First-principles data

- first transition state in the aqueous cleavage of the Si-O bond of Si(CH3)2F-OSiH3 (a cluster model of a low-k organosilicate) by H3PO4, 3 further explicit waters, etchant at 1 mol/L, associative path; at this point: Si-O forms: ωB97M-V/SMD//B3LYP-D4 WBI of the Si–O bond to the leaving group 0.66, central Si atomic charge (IAO) 1.72 e, IAO charge on the leaving O -0.98 e, Wiberg bond order of the Si–O bond being formed 0.21
- TiO₂(001) (anatase, hydroxylated, terminal OH at 4.7 nm⁻²), surface O atom (bonded to 2 Ti; 0.9 Å below the surface's top heavy atom; one of 6 alike): r2SCAN ΔSCF on r2SCAN+rVV10 geometries (remark: the real surface's full reconstruction is left out) oxygen 1s ionisation energy referred to the vacuum level and calibrated against one measured line 535.73 eV, ΔEB(O 1s) relative to the substrate line 0.08 eV, initial-state part of BE(O 1s) − BE(substrate O 1s) -0.16 eV, relaxation contribution to the O 1s chemical shift with respect to the substrate peak 0.24 eV